{"formula": "rutile (TiO2)", "case": "oxygen vacancy, charge 0, spin 1, about C1 symmetry, nucleus: O with 3 Ti at 1.88 to 1.98 Å, 5.8 Å from the atom with the most spin", "xc": "DD-PBE0 on HSE06 geometries", "remark": "the sign means little, as η is near 1", "e²qQ/h for ¹⁷O [MHz]": 1.08}
{"formula": "alpha-quartz SiO2", "sg": "P3221", "case": "Ga on Si's site, charge +1, spin 1, about C1 symmetry, nucleus: O with 2 Si at 1.59 to 1.64 Å, 2.48 Å from the atom with the most spin", "xc": "DD-PBE0 on HSE06 geometries", "remark": "HSE06, which gave the structure, may spread the hole too far; the sign means little, as η is near 1", "e²qQ/h for ¹⁷O [MHz]": -5.33}
{"formula": "Si2N2O", "sg": "Cmc2_1", "case": "oxygen vacancy, charge -1, spin 1/2, about C1 symmetry, nucleus: O with 2 Si at 1.63 Å, 3.64 Å from the atom with the most spin", "xc": "r2SCAN on HSE06 geometries", "e²qQ/h for ¹⁷O [MHz]": -4.57, "Voronoi atomic spin population ρ [electrons]": 0.039}
{"formula": "monoclinic HfO2", "sg": "P21/c", "case": "Mn on Hf's site, charge +2, spin 5/2, about C1 symmetry, nucleus: O with 1 Mn at 1.88 Å and 3 Hf at 2.18 to 2.31 Å, 1.88 Å from the atom with the most spin", "xc": "r2SCAN on HSE06 geometries", "e²qQ/h for ¹⁷O [MHz]": -4.34, "Voronoi atomic spin population ρ [electrons]": 0.005}
{"formula": "bixbyite In2O3", "sg": "Ia-3", "case": "N on O's site next to interstitial F, charge -1, spin 1/2, about C1 symmetry, nucleus: O with 4 In at 2.13 to 2.23 Å, 2.87 Å from the atom with the most spin", "xc": "r2SCAN on HSE06 geometries", "remark": "a lower, rearranged state exists", "e²qQ/h for ¹⁷O [MHz]": 2.48, "Voronoi atomic spin population ρ [electrons]": 0.043}
{"formula": "hafnon (HfSiO4)", "case": "hydrogen-nitrogen pair (H_i–N_O), charge +1, spin 1/2, about C1 symmetry, nucleus: O with 1 Si at 1.61 Å and 2 Hf at 2.18 to 2.26 Å, 2.54 Å from the atom with the most spin", "xc": "r2SCAN on HSE06 geometries", "remark": "this charge is never the stable one", "e²qQ/h for ¹⁷O [MHz]": 3.23, "Voronoi atomic spin population ρ [electrons]": 0.045}
{"formula": "AlN", "case": "vacancy-oxygen pair (V_Al–O_N), charge +1, spin 3/2, about Cs symmetry, nucleus: O with 3 Al at 1.83 to 1.84 Å, part of the defect, 3.49 Å from the atom with the most spin", "xc": "r2SCAN on HSE06 geometries", "remark": "a state with opposed spins is lower; the ground state is unsure", "e²qQ/h for ¹⁷O [MHz]": 2.71, "Voronoi atomic spin population ρ [electrons]": 0.017}
{"formula": "ZrHfO4", "sg": "Pc", "case": "substitutional titanium on the hafnium site, polar orthorhombic phase, Hf and Zr in alternate (001) planes, charge +2, spin 1, about C1 symmetry, nucleus: O with 1 Ti at 1.94 Å, 2 Zr at 2.16 to 2.36 Å and 1 Hf at 2.31 Å, 2.66 Å from the atom with the most spin", "xc": "r2SCAN on HSE06 geometries", "remark": "a lower, rearranged state exists", "e²qQ/h for ¹⁷O [MHz]": 1.23, "Voronoi atomic spin population ρ [electrons]": 0.036}
{"formula": "corundum (Al2O3)", "case": "substitutional zinc on the aluminum site, charge +1, spin 1, about C3 symmetry, nucleus: O with 4 Al at 1.86 to 1.99 Å, 3.81 Å from the atom with the most spin, mean of 3 alike", "xc": "r2SCAN on HSE06 geometries", "e²qQ/h for ¹⁷O [MHz]": 2.26, "Voronoi atomic spin population ρ [electrons]": 0.029}
{"formula": "MgO", "case": "magnesium vacancy, charge +1, spin 3/2, about C2v symmetry, nucleus: O with 5 Mg at 2.01 to 2.05 Å, 3.07 Å from the atom with the most spin", "xc": "PBEsol on HSE06 geometries", "remark": "HSE06, which gave the structure, may spread the hole too far; the sign means little, as η is near 1", "e²qQ/h for ¹⁷O [MHz]": -0.72}
{"formula": "monoclinic ZrO2", "case": "substitutional titanium on the zirconium site, charge +2, spin 1, about C1 symmetry, nucleus: O with 1 Ti at 1.89 Å and 2 Zr at 2.21 to 2.41 Å, 2.54 Å from the atom with the most spin", "xc": "r2SCAN on HSE06 geometries", "remark": "a lower, rearranged state exists", "e²qQ/h for ¹⁷O [MHz]": -2.54, "Voronoi atomic spin population ρ [electrons]": 0.325}
{"formula": "ZnO", "case": "substitutional ruthenium on the zinc site, charge +3, spin 1/2, about Cs symmetry, nucleus: O with 1 Ru at 1.77 Å and 2 Zn at 2.17 Å, 1.77 Å from the atom with the most spin", "xc": "r2SCAN on HSE06 geometries", "remark": "the sign means little, as η is near 1", "e²qQ/h for ¹⁷O [MHz]": -4.06}
{"formula": "antiferrodistortive TiSrO3", "case": "substitutional copper on the titanium site, charge -1, spin 1, about C1 symmetry, nucleus: O with 2 Ti at 1.97 Å and 2 Sr at 2.67 to 2.73 Å, 5.84 Å from the atom with the most spin", "xc": "r2SCAN on HSE06 geometries", "remark": "some of the distortion may be the host's own", "e²qQ/h for ¹⁷O [MHz]": -1.20, "Voronoi atomic spin population ρ [electrons]": 0.011}
{"formula": "ZrSiO4", "sg": "I4_1/amd", "case": "zirconium vacancy, charge -3, spin 1/2, about Cs symmetry, nucleus: O with 1 Si at 1.69 Å and 1 Zr at 2.37 Å, with the most spin", "xc": "r2SCAN on HSE06 geometries", "remark": "this charge is never the stable one; the state is in doubt", "e²qQ/h for ¹⁷O [MHz]": -13.1, "Voronoi atomic spin population ρ [electrons]": 0.795}
{"formula": "alpha-quartz GeO2", "sg": "P3_121", "case": "substitutional boron on the germanium site, charge +1, spin 1, about C1 symmetry, nucleus: O with 1 B at 1.44 Å and 1 Ge at 1.81 Å, 2.41 Å from the atom with the most spin", "xc": "r2SCAN on HSE06 geometries", "remark": "a lower, rearranged state exists; the sign means little, as η is near 1", "e²qQ/h for ¹⁷O [MHz]": 4.49}
{"formula": "beta-Ga2O3", "sg": "C2/m", "case": "substitutional nitrogen on the oxygen site, charge 0, spin 1/2, on the O site with 3 Ga at a mean 1.87 Å, about Cs symmetry, nucleus: O with 3 Ga at 1.85 to 1.96 Å, 2.68 Å from the atom with the most spin", "xc": "r2SCAN on HSE06 geometries", "e²qQ/h for ¹⁷O [MHz]": 5.38, "Voronoi atomic spin population ρ [electrons]": 0.059}
{"formula": "rutile SnO2", "sg": "P4_2/mnm", "case": "tin vacancy, charge -3, spin 1/2, about C1 symmetry, nucleus: O with 2 Sn at 2.06 to 2.10 Å, with the most spin", "xc": "r2SCAN on HSE06 geometries", "e²qQ/h for ¹⁷O [MHz]": -12.7, "Voronoi atomic spin population ρ [electrons]": 0.834}
{"formula": "4H-SiC", "case": "oxygen-oxygen pair (O_i–O_i), 4H polytype, charge -1, spin 1/2, about C1 symmetry, nucleus: O with 3 Si at 1.75 to 1.91 Å, part of the defect, 2.1 Å from the atom with the most spin", "xc": "r2SCAN on HSE06 geometries", "remark": "this charge is never the stable one", "e²qQ/h for ¹⁷O [MHz]": -5.14, "Voronoi atomic spin population ρ [electrons]": 0.264}
{"formula": "hexagonal La2O3", "case": "oxygen vacancy, charge -1, spin 1/2, on the O site with 6 La at a mean 2.73 Å, about C3v symmetry, nucleus: O with 4 La at 2.31 to 2.42 Å, 2.42 Å from the atom with the most spin, mean of 3 alike", "xc": "r2SCAN on HSE06 geometries", "remark": "this charge is never the stable one; the defect's images may have set the spin's place", "e²qQ/h for ¹⁷O [MHz]": 0.99, "Voronoi atomic spin population ρ [electrons]": 0.065}